DFT results

Formula & Symmetry & Case & Theory & Remark & Result \\
\hline
monoclinic zirconia & - & Ta-Ge pair (TaZr–GeZr), net charge -1 e & DFT (r2SCAN) & - & Bader effective charge of an individual O atom at a distance of 3.3 Å from the defect center -1.31 e; Bader effective charge of an individual O atom at a distance of 3.4 Å from the defect center -1.31 e; Bader effective charge of an individual O atom at a distance of 3.6 Å from the defect center -1.29 e; average Bader charge of 2 O atoms 3.7 Å from the defect center -1.29 e; Bader effective charge of an individual Zr atom at a distance of 4.1 Å from the defect center 2.67 e; Bader effective charge of an individual O atom at a distance of 4.4 Å from the defect center -1.30 e \\
amorphous HfO2 with 6.7 OH per nm² & - & O atom (bonded to S; accepting an H bond from O) of intact adsorbed SO2, coverage 0.84 per nm² & r²SCAN on r²SCAN+rVV10 geometries & one small patch, and a learned potential made the glass & ground-state partial charge on O from Bader analysis -1.32 e; net Bader charge of the core-ionized oxygen atom, core-hole charge included -0.75 e; increase in the adsorbate's Bader electron population with the core hole (an overestimate of the charge transfer) 0.31 \\
HZO & Pc & Y-N pair (YZr–NO), polar orthorhombic polymorph, (001) planes occupied alternately by hafnium and zirconium, defect of net charge +2 at the oxygen position 2.04 to 2.13 Å from 2 Hf and 2.17 Å from 1 Zr & DFT (r2SCAN) & - & Bader effective charge of an individual O atom at a distance of 2.2 Å from the defect center -0.90 e; Bader effective charge of an individual O atom at a distance of 2.3 Å from the defect center -1.35 e; Bader effective charge of an individual Hf atom at a distance of 2.4 Å from the defect center 2.53 e; Bader effective charge of an individual O atom at a distance of 2.5 Å from the defect center -1.33 e; Bader effective charge of an individual O atom at a distance of 2.6 Å from the defect center -1.35 e; Bader effective charge of an individual Hf atom at a distance of 2.6 Å from the defect center 2.61 e \\
α-quartz silica & P3₂21 & Li-Al pair (Liᵢ–Al_Si), charge 0, atom: O with 1 Si at 1.60 Å, 1 Al at 1.77 Å and 1 Li at 1.92 Å, 1.8 Å from the defect & DFT (r2SCAN) & - & ground-state q_Bader(O) -1.62 e; O Bader charge variation ΔQ with respect to the perfect lattice 0.00 e \\
hydroxylated hexagonal La2O3(0001), with 10.0 OH per nm² & - & O atom (in C7H12NOZr; bonded to H and Zr; accepting 2 H bonds from O) of the adsorbed product of the step O-Zr(C5H5)(NMe2)2* + H2O → O-Zr(C5H5)(NMe2)(OH)* + HNMe2 (earlier: ZrCp(NMe2)3 binds at O-H and loses NMe2 as HNMe2), coverage 0.83 per nm² & r²SCAN on r²SCAN+rVV10 geometries & one of several forms of this termination; the surface is metastable, as it has a lower form; the product may have lower forms; a little less sure, as it converged slowly & net Bader charge of the core-ionized oxygen atom, core-hole charge included -0.84 e; increase in the adsorbate's Bader electron population with the core hole (an overestimate of the charge transfer) 0.18 \\